Simulation summary

We ran r2SCAN with a full core hole on an O atom (neighbours Zn at 1.90 Å (which has 4 O), Zn at 1.94 Å (4 O), Zn at 1.95 Å (4 O), In at 2.64 Å (6 O)) in amorphous In-Ga-Zn oxide (In:Ga:Zn = 5:1:3) (defect-free, quenched sample 6, 1 eV broadening, energy scale calibrated to ZnO's measured peak) (remark: such values missed their lab check; a learned potential made the glass) and found that its O K-edge absorption onset at a cross section of 0.25 Mb is 531.83 eV, its E_centroid (O K-edge XAS, 528–548 eV) is 538.50 eV, its O K-edge XAS peak position (1st of 3 peaks) is 533.6 eV, its E_peak (O K-edge XAS, 2nd of 3 peaks) is 536.6 eV and its energy position of peak 3 of 3 in the O K-edge absorption spectrum is 541.4 eV.
When the gas-phase ion-pair formation e⁻ + SbH(iPr)2 → Sb(iPr)2⁺ + H⁻ + e⁻ is calculated with ωB97M-V//ωB97X-D3(BJ) (remark: not checked against measurements), the thermodynamic threshold (T = 0 K) is 9.12 eV.
When Pt on B's site in Al7BN8 (space group Cm) (an ordered alloy) is calculated with r²SCAN (remark: the spin is unsure), the m_loc(Pt), q = +1, PAW-sphere projection is 0.86 μB and the m_loc(Pt), q = -2, PAW-sphere projection is 0.58 μB.
When subsurface interstitial N in stepped Rh(211) (least strongly bound atom of the N adlayer (9.9 nm⁻², 7 per cell), lowest-energy site at a depth of 2.15 to 4.3 Å, other adatoms remaining on the surface) is calculated with RPBE on rescaled rev-vdW-DF2 geometries (remark: the same calculation in rev-vdW-DF2 missed its lab check on pure metals; metastable, as a structure with another adatom moved lies lower; reference state: metastable, as a structure with two adatoms bonded lies lower), the relative energy vs. surface N is 0.45 eV.
When aqueous H2O2 oxidation, with NH3 participating, of the Si–Ge bond in a cluster mimicking SiGe (SiH3-GeH3) (stepwise oxidation by 1 molar preassociated etchant with 3 added explicit waters) is calculated with PBE0-D3(BJ)/SMD//B3LYP-D4 (remark: this method missed its lab check), the Gibbs free energy of association of the separated reactants into the reactant complex at 25 °C is 26.2 kJ mol⁻¹, the G(TS1) − G(separated reactants) for Si–O formation at 25 °C is 58.0 kJ mol⁻¹, the relative Gibbs energy of the intermediate adduct (25 °C, separated reactants taken as zero) is 54.0 kJ mol⁻¹, the Gibbs free energy of TS2 (Ge–O bond formation, Si–Ge and O–O bond cleavage, H transfer) relative to the separated reactants at 25 °C is 73.8 kJ mol⁻¹ and the ΔG(separated reactants → product complex) at 25 °C is -382.8 kJ mol⁻¹.
When gaseous Ni(C2H4)(CO)3 (name: tricarbonyl(ethylene)nickel) is calculated with binary-encounter-Bethe (BEB) theory on Hartree-Fock orbitals with an ωB97M-V threshold (remark: not checked against measurements; its ionization threshold is unsure), the total electron impact ionisation cross-section at 10 eV is 0.210 Å² and the total electron impact ionisation cross-section at 12 eV is 0.564 Å².
We ran PBEsol ΔSCF on r2SCAN+rVV10 geometries on an O atom (bonded to H and C) of intact adsorbed acetic acid on bare (10-10)-oriented β-Si3N4 surface (adsorption density 0.76 nm⁻²) (remark: not checked against measurements; at best metastable, as a reacted form is lower; a bond of the surface opens) and found that its O 1s core-level shift with respect to the O atom bound to H and C in gaseous AcOH is -2.04 eV.
We ran HSE on the Sr_Hf-Sc_Hf associate in HZO (space group Pc) (polar orthorhombic phase, Hf and Zr in alternate (001) planes, charge 0, spin 1/2, about C1 symmetry, nucleus: Zr with 7 O at 2.01 to 2.29 Å, 4.04 Å from the atom with the most spin) (remark: a lower, rearranged state exists; the isotropic part lacks core polarization) and found that its anisotropic component (A∥ − A_iso)/2 of the ⁹¹Zr hyperfine tensor is -5.25 MHz.
When the band of the bend of OH bonded to two Al (the 3rd highest in wavenumber of 4 such; one mode per cell) at the reacting site after the step O-SiMe3* + AlMe3 → O-AlMe2* + SiMe4 (earlier: SiMe3(NMe2) binds at O-H and loses NMe2 as HNMe2) on α-Al2O3(0001) (hydroxylated, bridging OH: 15.3 nm⁻²) (simulation cell of 1.4 nm²) is calculated with r2SCAN+rVV10 (remark: not checked against measurements; the product may have lower forms; less sure, as it couples to atoms that were held), the integrated IR absorption intensity per cell, polarised along the surface normal is 4.1 km/mol.
When the W_Ti defect in rutile (titanium dioxide) (spin-polarized, total moment 1 μB at charge state +1 and 2 μB at charge state 0) is calculated with HSE (remark: depends on the cell's size), the ΔQ (+1/0) is 1.89 amu^½ Å and the largest shift in atomic position between the relaxed +1 and 0 charge states is 0.10 Å.
When the recoil ejection of SiF from the surface of bare buckled-dimer Si(100)-p(2×2) + F (5.1 nm⁻²) (8.243 eV of recoil energy imparted along the outward normal to the entire SiF moiety, attached via 3 Si–Si bonds with its Si lying 1.51 Å beneath the topmost atom, 1.18 nm² simulation cell, 0 K, single run) is calculated with r2SCAN molecular dynamics, the max. displacement in the slab as the SiF group gets clear is 1.47 Å.
When the band of the Si-O stretch of O bonded to C and Si (mixed with the C-C stretch of CH3 bonded to C; one mode per cell) at the reacting site after the step O-H* + SiMe3(OEt) → O-SiMe2(OEt)* + CH4 on amorphous SiO2 slab bearing 4.1 OH per square nanometer of surface (simulation cell of 1.5 nm²) is calculated with GGA-PBEsol (remark: one small patch, and a learned potential made the glass; the product may have lower forms), the mean bond distance of the stretching bonds is 1.681 Å.
We ran PBEsol at r2SCAN's lattice on the Si_Hf-F_O associate in hafnium oxide (space group Pca2_1) (charge +1, at a 3-fold site of O, C1 symmetry, local vibrational mode: the 3rd highest of 3, mostly of atoms other than the defect's Si and F) (remark: its lab check passed, but had no case like this) and found that its harmonic wavenumber is 818 cm⁻¹.
We ran r²SCAN on N_O near the a-HfO2/a-InGa3Zn2O8 interface (site in the amorphous HfO2 film, 5.5 Å off interface 1, CN = 4 (Hf)) (remark: one site in one model; one charge is only metastable; includes a wider rearrangement of the stack; the same calculation in HSE06 missed its lab check) and found that its Et − Ev (+2/+1), a-InGa3Zn2O8 is 2.08 eV and its Et − Ev (+2/-1), a-InGa3Zn2O8 is 1.73 eV.
We ran GGA-PBEsol on P42/nmc-phase HfO2 whose cation sites are 6.25% La and whose O sites are 1.56% vacant, the vacancies compensating the dopant (lattice-matched to the polar phase's (111) plane under +3% biaxial strain, own minimum-energy orientation, cation disorder from a single Hf30La2O63 SQS) (remark: the same calculation in r2SCAN+rVV10 missed its lab check; the tetragonal cell is distorted, and is tetragonal only on average) and found that its relative energy with respect to the ferroelectric Pca2_1 film is -7.2 meV per formula unit.
We ran HSE06 on r2SCAN geometries on an O atom (bonded to 1 In, 1 Ga and 1 Zn; 3.58 Å from the defect) at an O vacancy holding two H (charge +2; as one H on metal and a hydroxyl; the missing O was bonded to 1 In and 2 Ga; nearest metals Ga at 1.8 Å, In at 2.2 Å, Ga at 2.5 Å, Ga at 3.4 Å and Ga at 3.8 Å) in amorphous phase of In-Ga-Zn-O with 2:3:1 cation stoichiometry (remark: such values missed their lab check; a learned potential made the glass) and found that its nuclear quadrupole coupling constant C_Q of ¹⁷O is 6.15 MHz.
When the gas-phase oxidative addition NiCl2 + CH3CH2I → Ni(C2H5)Cl2I is calculated with transition-state theory with Eckart tunneling on ωB97M-V//ωB97X-D3(BJ) (remark: this method missed its lab check on rates; may be far slower at low pressure; backside and radical paths weren't searched), the base-10 logarithm of the high-pressure-limit probability of reaction per collision at 100 °C is -21.0, the base-10 logarithm of the high-pressure-limit probability of reaction per collision at 200 °C is -17.4, the base-10 logarithm of the high-pressure-limit probability of reaction per collision at 300 °C is -15.1 and the base-10 logarithm of the high-pressure-limit probability of reaction per collision at 400 °C is -13.4.
When yttrium oxide (space group Ia-3) (bixbyite, tensile strain along [100] with the remaining stresses zero) is calculated with HSE06 on r2SCAN geometries (remark: the same calculation in r2SCAN missed its lab check; in r2SCAN an instability sets in before the peak), the ideal tensile strength (ITS) estimate at the critical strain from r2SCAN is 39.6 GPa.
When SiH2I2(a) → SiH2I(a) + I(a) on Si-terminated t-MoSi2(112) predosed to a coverage of 14.5 F atoms/nm² (A = 1.24 nm²) is calculated with r2SCAN+rVV10//rev-vdW-DF2 (remark: the same calculation in rev-vdW-DF2 missed its lab check on clean surfaces' barriers; the surface itself rearranges; an adsorbed state may be short-lived; the layer has a lower arrangement that the search missed; the layer rearranges into a higher form than its reference, and a lower one may exist; may include a further rebuilding of the surface; only an estimate, as no saddle converged), the energy barrier for the surface reaction from the adsorbed initial state is 5.16 eV.
We ran r²SCAN on H trapped at a vacancy of Ni in nickel disilicide (space group Fm-3m) (nearest neighbors of H: 2 Si) and found that its shortest hydrogen-silicon distance is 1.62 Å and its distance from H to the nearest ideal Ni lattice site (vacant) is 1.05 Å.
When SiF4 on GaN(0001) with 75% of top Ga sites capped by OH and 25% by H2O (associative (non-dissociative) adsorption at 0.95 nm⁻²) is calculated with ωB97M-V//r2SCAN+rVV10 (remark: not checked against measurements; the slab has an unscreened polarization field; the surface is metastable, as it has a lower form; a bond of the surface opens), the adsorption energy (negative if bound) is -0.96 eV.
We ran PBE0-D3(BJ)/SMD//B3LYP-D4 on H3PO4-induced splitting of Si(OH)3-OSi(OH)2F (SiO2 model cluster) at its Si–O bond under aqueous conditions (extra explicit waters: 3, etchant: 1 M, mechanism: associative) (remark: this method missed its lab check; the change with temperature is unreliable) and found that its log10 of the per-bond transition state theory rate in s⁻¹ at 80 °C in 1 M etchant is 1.3 and its log10 of the per-bond transition state theory rate in s⁻¹ at 160 °C in 1 M etchant is 1.2.
We ran HSE06-D3(BJ)//r2SCAN+rVV10 on the reaction SiH2(g) + H* → SiH3* (insertion in a surface bond) at a surface N atom on H-covered InN(000-1) surface (θ_H = 0.75 ML, cell area 1.30 nm²) (remark: not checked against measurements; a higher saddle may lie on the way; a lower path may exist) and found that its activation barrier from the adsorbed state is 3.68 eV and its backward reaction barrier is 3.25 eV.
We ran vdW-DF2 on MoO2Cl2 on an otherwise clean Ru(10-10) surface (associative (non-dissociative) adsorption at 1.09 nm⁻²) (remark: at best metastable, as a reacted form is lower in r2SCAN+rVV10) and found that its shortest bond from adsorbate Mo to surface Ru is 2.62 Å.